| Crystal | Theory | Remark | Result |
|---|---|---|---|
| hexagonal WN(10-10)/cubic Ge(111) interface, lattice match 3 | r2SCAN+rVV10 with HSE06 band edges | this method failed a lab check: a barrier's change between two metals on one substrate | n-SBH 0.747 eV; p-SBH -0.0756 eV |
| Fm-3m VH2(110) on Pbcn FeAl3Si2(001) | r2SCAN+rVV10 | - | work of separation per unit area 3.01 J m-2; shortest nearest-neighbor distance across the interface 1.76 Å; Φ(VH2) − Φ(FeAl3Si2) -0.776 eV |
| monolayer α-In2Se3 (octahedral In down) on As(01-12) | r2SCAN+rVV10 with HSE06 band edges | this method failed a lab check: a barrier's change between two contacts, against spectra | n-SBH -0.321 eV; p-SBH 1.86 eV |
| oP10-CrB4(101)/fcc Cu(100) stack | r2SCAN+rVV10 | - | work of separation per unit area 3.13 J m-2; shortest nearest-neighbor distance across the interface 2.08 Å; Φ(CrB4) − Φ(Cu) 0.688 eV |
| cubic Fe4N(111)/fcc Pt(111) stack | r2SCAN+rVV10 | - | work of separation per unit area 5.31 J m-2; shortest nearest-neighbor distance across the interface 2.57 Å; Φ(Fe4N) − Φ(Pt) -1.31 eV |
| monoclinic double perovskite NbO6Sr2Y | r²SCAN | - | r²SCAN adhesion energy per unit area on aluminum (001) 1.04 J m-2; interface energy γ_int with the (001) face of aluminum from r²SCAN 1.24 J m-2; ratio of work of adhesion to work of cohesion for the interface with Al(001) (DFT-r2SCAN) 0.48 |
| D03 LaMg3(110)/hexagonal WC(10-10) stack | r2SCAN+rVV10 | - | work of separation per unit area 3.15 J m-2; shortest nearest-neighbor distance across the interface 2.25 Å; Φ(LaMg3) − Φ(WC) -1.79 eV |
| body-centered tetragonal In(001)/CrB-type NiB(111) stack, lattice match 4 | r2SCAN+rVV10 | - | work of separation per unit area 1.60 J m-2; shortest nearest-neighbor distance across the interface 2.49 Å; Φ(In) − Φ(NiB) -1.40 eV |